Simulation summary

Formula, Case, Theory, Remark, Fraction of the band's vibrational character from the assigned motion [%]
"Si(100)-(2×1) with coadsorbed NH₂ and H (one pair per dimer, all NH₂ along one edge of the dimer row)", "band of the bend of NH bonded to two Si (the lower in wavenumber of 2 such; one mode per cell) at the reacting site after the step N-H* + SiMe3(NMe2) → N-SiMe3* + HNMe2, in-plane cell area of 1.2 nm²", r2SCAN+rVV10, the product may have lower forms, 66
(101)-oriented alpha-cristobalite SiO₂ with 4.9 Q3 Si-OH surface sites per nm², "band of the torsion of OH bonded to Si (one mode per cell) at the reacting site before the step Hf-O-H* + SiCl4 → Hf-O-SiCl3* + HCl (earlier: HfCl4 binds at O-H and loses Cl as HCl, then H2O replaces the grafted group's Cl with OH, releasing HCl (three times)), in-plane cell area of 1.6 nm²", r2SCAN+rVV10, -, 76
β-Si3N4(0001) with 6.0 Si-H and 6.0 NH per nm², "band of the bend of NH bonded to two Si (mixed with the antisymmetric Si-N stretch of NH bonded to two Si; 9 modes per cell), in-plane cell area of 1.5 nm²", r2SCAN+rVV10, -, 78
clean Ru(0001), "band of the up-and-down vibration of H bonded to three Ru (mixed with the in-plane vibration of H bonded to three Ru; one mode per cell) at the reacting site after the step BH3 → BH2* + H*, in-plane cell area of 1.0 nm²", r2SCAN+rVV10, the product may have lower forms, 79
"hydroxylated monoclinic HfO2(001), with 7.6 bridging OH per nm²", "band of the antisymmetric Hf-O stretch of O bonded to three Hf (mixed with the bend of OH bonded to three Hf; antisymmetric Hf-O stretch of OH bonded to two Hf; the 2nd highest in wavenumber of 3 such; one mode per cell) at the reacting site after the step O-H* + HfCl4 → O-HfCl3* + HCl, 1.1 nm² cell", r2SCAN+rVV10, "the product may have lower forms; less sure, as it couples to atoms that were held", 29